DFT results

GaN, Ca-H pair (Ca_Ga–H_i), charge +1, spin 1/2, about C1 symmetry, nucleus: Ga with 4 N at 1.93 to 1.95 Å, 4.69 Å from the atom with the most spin by DD-PBE0 on HSE06 geometries (remark: the isotropic part lacks core polarization) → A_iso(⁶⁹Ga) -16.1 MHz, dipolar hyperfine coupling T(⁶⁹Ga) (A∥ = A_iso + 2T) 3.44 MHz
monoclinic Ga2O3, Ca at the Ga position (Ca_Ga), charge +1, spin 1, on the Ga site with 6 O at a mean 2.00 Å, about C1 symmetry, nucleus: Ga with 4 O at 1.81 to 1.88 Å, 3.59 Å from the atom with the most spin by PBEsol on HSE06 geometries (remark: the isotropic part lacks core polarization) → A_iso(⁶⁹Ga) -26.8 MHz, dipolar hyperfine coupling T(⁶⁹Ga) (A∥ = A_iso + 2T) -0.61 MHz